SnFeAgSe4 (space group Imma, orthorhombic)
functional: TM
mean density of states in a window of roughly ±0.4 eV centred on EF: 0.409 states/eV per atom
spin polarization near the Fermi level: -39.68 %
largest local magnetic moment (spin contribution): 0.976 μ_B

CuAgCr2 (space group P4/mmm, tetragonal)
functional: EV93
mean density of states in a window of roughly ±0.4 eV centred on EF: 0.696 states/eV per atom
largest local magnetic moment (spin contribution): 2.878 μ_B

Sn2Rh (space group Cmce, orthorhombic)
functional: TM
mean density of states in a window of roughly ±0.4 eV centred on EF: 0.383 states/eV per atom

Ti8Si2C3N (space group Cm, monoclinic), +3% shear deformation between [001] and [010]
functional: TASK
mean density of states in a window of roughly ±0.4 eV centred on EF: 0.408 states/eV per atom

BiCu2Ba2As (space group P-6m2, hexagonal), 1.5 GPa
functional: r²SCAN
mean density of states in a window of roughly ±0.4 eV centred on EF: 0.170 states/eV per atom

SnGeSeTe (space group R-3m, rhombohedral), ordered R-3m structure with 25% unlike-atom pairs
functional: AM05
mean density of states in a window of roughly ±0.4 eV centred on EF: 0.084 states/eV per atom

AlAu6Pd (space group P4/mmm, tetragonal)
functional: r²SCAN
mean density of states in a window of roughly ±0.4 eV centred on EF: 0.316 states/eV per atom

C12H16Cl2AuN4O2 (space group P-1, triclinic), 2 GPa
functional: HSE06+D3(BJ)
remark: doubtful: the average over energy may be far from the value at the Fermi level itself, and can even change the other way
mean density of states in a window of roughly ±0.4 eV centred on EF: 0.062 states/eV per atom

Al6Ba5 (space group P-6m2, hexagonal)
functional: rev-vdW-DF2
mean density of states in a window of roughly ±0.4 eV centred on EF: 0.632 states/eV per atom

VHfSe3Te (space group Pm, monoclinic), opposite spins on successive (001) layers
functional: LDA
mean density of states in a window of roughly ±0.4 eV centred on EF: 0.624 states/eV per atom
spin polarization near the Fermi level: 8.69 %
largest local magnetic moment (spin contribution): 1.148 μ_B

Al8Ru5CoPt2 (space group I4/mmm, tetragonal), +2% (100) biaxial strain
functional: r²SCAN
mean density of states in a window of roughly ±0.4 eV centred on EF: 0.459 states/eV per atom
strain energy: 13.32 meV atom⁻¹
mean in-plane stress σ∥ (positive = tensile): 7.732 GPa

VZrN2 (space group P3m1, trigonal), (0001) biaxial strain, ε∥ = +2%, ε⊥ = 0
functional: r²SCAN
mean density of states in a window of roughly ±0.4 eV centred on EF: 0.594 states/eV per atom
strain energy: 14.65 meV atom⁻¹
mean in-plane stress σ∥ (positive = tensile): 10.97 GPa

Nb5Si3 (space group I4/mcm, tetragonal), 4 GPa
functional: PBEsol
mean density of states in a window of roughly ±0.4 eV centred on EF: 0.421 states/eV per atom

VZr2HfSe8 (space group P2/m, monoclinic)
functional: LDA
mean density of states in a window of roughly ±0.4 eV centred on EF: 0.395 states/eV per atom
spin polarization near the Fermi level: 52.57 %
largest local magnetic moment (spin contribution): 1.133 μ_B

ZrTi3C3 (space group Cmcm, orthorhombic), using the Ti3VC3 cell parameters
functional: HISS
mean density of states in a window of roughly ±0.4 eV centred on EF: 0.268 states/eV per atom

FeHf3 (space group Pnma, orthorhombic)
functional: MS0
mean density of states in a window of roughly ±0.4 eV centred on EF: 0.989 states/eV per atom
relative energy E_rel (reference: Cmcm structure): 25.30 meV atom⁻¹

Cu2C3S3 (space group P-1, triclinic), 9 GPa
functional: PBEsol
mean density of states in a window of roughly ±0.4 eV centred on EF: 0.287 states/eV per atom

Sc8Ru6CoRh (space group Cmmm), +4.5% uniaxial strain along [010], other dimensions held
functional: PBEsol
mean density of states in a window of roughly ±0.4 eV centred on EF: 0.847 states/eV per atom
strain energy: 23.70 meV atom⁻¹
axial stress under uniaxial loading (tensile positive): 10.15 GPa

Pd2AuMg (space group P42/mmc)
functional: SCAN
mean density of states in a window of roughly ±0.4 eV centred on EF: 0.285 states/eV per atom

β-Mn-type Al2Mo3C, (110) biaxial strain, ε∥ = +3%, ε⊥ = 0
functional: PBEsol
mean density of states in a window of roughly ±0.4 eV centred on EF: 0.678 states/eV per atom
strain energy: 34.69 meV atom⁻¹
mean in-plane stress σ∥ (positive = tensile): 13.18 GPa

Sn6GePb5 (space group P3m1)
functional: optB88-vdW
mean density of states in a window of roughly ±0.4 eV centred on EF: 0.254 states/eV per atom

Pd15CoMn4 (space group P4/mmm, tetragonal), using the Mn4CoNi15 cell parameters
functional: SOGGA
mean density of states in a window of roughly ±0.4 eV centred on EF: 0.967 states/eV per atom
spin polarization near the Fermi level: 18.65 %
largest local magnetic moment (spin contribution): 3.104 μ_B

InCa8N4 (space group R-3m, rhombohedral)
functional: TM
remark: doubtful: the average over energy may be far from the value at the Fermi level itself, and can even change the other way
mean density of states in a window of roughly ±0.4 eV centred on EF: 0.402 states/eV per atom

Hf5S2Se6Te2 (space group P3m1), +2.4% biaxial strain in the (0001) plane, other dimensions held
functional: rev-vdW-DF2
mean density of states in a window of roughly ±0.4 eV centred on EF: 0.224 states/eV per atom
strain energy: 10.83 meV atom⁻¹
mean in-plane stress σ∥ (positive = tensile): 2.878 GPa